First-principles data

Crystal & System & Theory & Remark & Energy relative to AbBcA BaCcB stacking at -2 V/nm [meV per unit cell] & Energy relative to AbBcA BaCcB stacking at -1 V/nm [meV per unit cell] & Energy relative to AbBcA BaCcB stacking at -0.4 V/nm [meV per unit cell] & Energy relative to AbBcA BaCcB stacking at 0 V/nm [meV per unit cell] & Energy relative to AbBcA BaCcB stacking at 0.4 V/nm [meV per unit cell] & Energy relative to AbBcA BaCcB stacking at 1 V/nm [meV per unit cell] \\
\hline
a bilayer of α-In2Se3-type In2S3 (fourfold side up) on α-In2Se3-type In2S3 (fourfold side down) midway between AbBcA BaCcB and AbBcA CbAaC stacking & sites lettered from the bottom, anions in capitals, in an applied vertical field D/ε0, positive upward, atoms held fixed & rev-vdW-DF2 & not checked against measurements & 22.12 & 22.25 & 22.31 & 22.35 & 22.38 & 22.41 \\